formula	symmetry	case	functional	distance from Au to its nearest atom (in the bulk, charge -1) [Å]	Löwdin charge of Au (in the bulk, charge -1) [e]	Hirshfeld moment of Au (in the bulk, charge -1) [μB]
GaAs	F-43m	Au on Ga's site at the Ga core of the 30° Shockley partial, Burgers vector 1/6⟨112⟩, line along ⟨110⟩, glide plane (111), core structure: glide set, with its core atoms paired along the line, one defect per 16.0 Å of line	r2SCAN meta-GGA	2.49	0.67	0.20